Simulation summary

[r2SCAN] a-InGaZnO₄ model prepared by cooling at 270 K/ps, Zn atom (neighbours O at 1.91, 1.96, 2.00 and 2.08 Å; nearest metal Zn at 2.89 Å; 2.42 Å from the defect) at an O vacancy (charge +2; the missing O was bonded to 1 In, 1 Ga and 2 Zn; nearest metals In at 2.4 Å, Zn at 2.4 Å, Ga at 2.6 Å, Zn at 3.0 Å and Zn at 3.2 Å) (remark: such values missed their lab check; a learned potential made the glass): C_Q(⁶⁷Zn) = 28.7 MHz, quadrupolar asymmetry parameter η_Q = 0.81